Simulation summary

Within N12, La6Sb2AsTe3 (C2/m, no. 12) is found to have a D(E) averaged from about 0.4 eV below to about 0.4 eV above EF of 0.705 states/eV per atom and an enthalpy of mixing ΔH_mix from the P4/mmm end members La2AsTe and La2SbTe of -2.588 meV per atom.

Within HLE17, HfGeSe4 (I41/a) is found to have a D(E) averaged from about 0.4 eV below to about 0.4 eV above EF of 0.281 states/eV per atom.